DFT results

Crystal & Case & Functional & Remark & ¹⁷O NMR quadrupolar coupling parameter C_Q [MHz] & η$_Q$ \\
\hline
low-density amorphous InGaZnO$_4$ (4.75 g/cm³) & O atom (bonded to 3 Ga; to 1 In and 3 Ga without the defect; 3.65 Å from the defect) at interstitial H (charge -1; as H on metal; nearest metals Zn at 1.6 Å, In at 2.1 Å, Zn at 2.1 Å, Ga at 3.0 Å and In at 3.2 Å) & r2SCAN meta-GGA & such values missed their lab check; a learned potential made the glass; usually not the lowest form at this charge & 4.93 & 0.30 \\